First-principles data

A neutral P vacancy (site 4 of 6) in Ga7AlP8 in Pm (32-atom cell) was studied in GGA-PBEsol (remark: doubtful: the moment doesn't fit the electron count, so bands are partly filled on this k-mesh), where its net spin magnetization integrated over the cell equals 0.777 Bohr magnetons and its maximum local spin moment equals 0.084 Bohr magnetons.
A cobalt-on-tungsten substitution (CoW) in 2H-WSe₂ (on 1 of 8 sublattice sites) was studied in r2SCAN+rVV10 (remark: doubtful: the moment doesn't fit the electron count, so bands are partly filled on this k-mesh), where its net spin magnetization integrated over the cell equals 2.251 Bohr magnetons and its maximum local spin moment equals 1.709 Bohr magnetons.
An antimony-on-tellurium substitution (SbTe) in RbAuTe in P6₃/mmc (on 1 of 8 sublattice sites) was studied in B1WC (remark: doubtful), where its net spin magnetization integrated over the cell equals 0.498 Bohr magnetons and its maximum local spin moment equals 0.060 Bohr magnetons.
Within MVS, a neutral Ba vacancy in BaO8Cl2 in Fddd (44-atom cell) is found to have a net spin magnetization integrated over the cell of 2 Bohr magnetons and a maximum local spin moment of 0.127 Bohr magnetons.
A neutral cesium self-interstitial (Csᵢ) in CsSrF₃ in P4/mbm (supercell of 30 atoms) was studied in vdW-DF2 (remark: doubtful), where its net spin magnetization integrated over the cell equals 0.334 Bohr magnetons and its maximum local spin moment equals 0.023 Bohr magnetons.
Within HSE, a neutral vacancy on the iron sublattice (VFe) (site 2 of 4) in MgTa₃Fe₈ in Cm (supercell of 36 atoms) is found to have a net spin magnetization integrated over the cell of 48.66 Bohr magnetons and a maximum local spin moment of 2.912 Bohr magnetons.
Within GGA-PBEsol, a sulfur-on-bromine substitution (SBr) (4-fold site) in Cs₂Li₃Br₅ in C2/m (on 1 of 15 sublattice sites) is found to have a net spin magnetization integrated over the cell of 1 Bohr magnetons and a maximum local spin moment of 0.370 Bohr magnetons.
Ir substituting for Zn in spinel ZnGa2O4 in Fd-3m (1 in 4) was studied in WC, where its net spin magnetization integrated over the cell equals 3 Bohr magnetons and its maximum local spin moment equals 2.004 Bohr magnetons.
Within GGA-PBEsol, a cobalt-on-tin substitution (CoSn) in rutile SnO₂ (on 1 of 8 sublattice sites) is found to have a net spin magnetization integrated over the cell of 0.999 Bohr magnetons and a maximum local spin moment of 0.721 Bohr magnetons.
Within GGA-PBEsol, a carbon-on-oxygen substitution (CO) (site 8 of 8) in SiO₂ in C2/m (on 1 of 24 sublattice sites) is found to have a net spin magnetization integrated over the cell of 2 Bohr magnetons and a maximum local spin moment of 0.991 Bohr magnetons.
Within PBEsol+SOC, a neutral vacancy on the tellurium sublattice (VTe) in Mg₂CdTeO₆ in R3 (supercell of 40 atoms) is found to have a net spin magnetization integrated over the cell of 6.002 Bohr magnetons, a maximum local spin moment of 0.671 Bohr magnetons and a maximum absolute site-resolved orbital moment m_orb of 0.005 Bohr magnetons.
A molybdenum-on-lutetium substitution (MoLu) in M'-type LuTaO₄ (on 1 of 4 sublattice sites) was studied in vdW-DF2, where its net spin magnetization integrated over the cell equals 3 Bohr magnetons and its maximum local spin moment equals 2.339 Bohr magnetons.